Simulation summary

[r²SCAN] interstitial B at the Σ5 (310)[001] symmetric tilt grain boundary in θ-CuAl2, best interstitial site found, one segregated atom per 0.91 nm² of boundary plane (remark: not checked against measurements): solute segregation energy from a bulk interstitial position in CuAl2 (negative for binding) = -0.31 eV